DFT results

Crystal; Symmetry; System; Functional; out-of-plane strain ε_⊥ for the (001) orientation [%]
Cu2HgSnS4; I-42m; +1.5% biaxial strain in the (001) plane; DFT (r2SCAN); -2.013
MnRh2Al3; P4/mmm; -0.75% biaxial strain in the (001) plane; DFT (r2SCAN); 0.803
In4N2PAs; I-4, tetragonal; (001) plane strained biaxially by -1.5%; DFT (r2SCAN); 1.869
BaHgAsH; P4/nmm; -1% biaxial strain in the (001) plane; DFT (PBEsol); 1.983
WO3; P-421m, tetragonal; (001) plane strained biaxially by +0.75%; DFT (PBEsol); -1.070
BeHg4Se5; I-4, tetragonal; (001) plane strained biaxially by +2%; DFT (r2SCAN); -2.714
SeO2; P42/mbc; -1% biaxial strain in the (001) plane; r2SCAN+D3(BJ); 0.089
Sr3Sc2O6; I4/mmm, tetragonal; (001) plane strained biaxially by -1.2%; DFT (r2SCAN); 0.855
FeCoNi2; P4/mmm, tetragonal; (001) plane strained biaxially by +2%; DFT (r2SCAN); -1.963
Al3P2As; I-4m2, tetragonal; (001) plane strained biaxially by +1%; DFT (r2SCAN); -0.981
Ti4ZrN4; I4/m; -1.5% biaxial strain in the (001) plane; DFT (r2SCAN); 0.998
Ga2SbS4; I4/m, tetragonal; (001) plane strained biaxially by +1.6%; DFT (r2SCAN); -0.232
Ni2B; I4/mcm, tetragonal; (001) plane strained biaxially by +2%; DFT (r2SCAN); -1.792
AgCuPS4; I-4, tetragonal; (001) plane strained biaxially by -1.5%; DFT (r2SCAN); 2.282
Co2HfGa; P4/mmm, tetragonal; (001) plane strained biaxially by +3%; DFT (r2SCAN); -4.929
Cu2AlBS4; I-4, tetragonal; (001) plane strained biaxially by +1.6%; hybrid DFT (HSE06); -1.763
BaRuAs; P4/nmm, tetragonal; (001) plane strained biaxially by -2%; DFT (r2SCAN); 1.571
Ga2AlP3; I-4m2, tetragonal; (001) plane strained biaxially by +1%; DFT (r2SCAN); -0.901
NbN; I41md, tetragonal; (001) plane strained biaxially by +1.2%; DFT (r2SCAN); -0.532
CaZrIr2; P4/mmm, tetragonal; (001) plane strained biaxially by -4.5%; DFT (r2SCAN); 4.338
NiCu4; I4/m; +2.4% biaxial strain in the (001) plane; DFT (r2SCAN); -3.488
GaAl4N2P3; I-4m2, tetragonal; (001) plane strained biaxially by -2.4%; DFT (r2SCAN); 2.814
zircon-type HfSiO4; -; (001) plane strained biaxially by +2%; DFT (r2SCAN); -1.146
GeS2; I-42d, tetragonal; (001) plane strained biaxially by +3%; hybrid DFT (HSE06); -2.940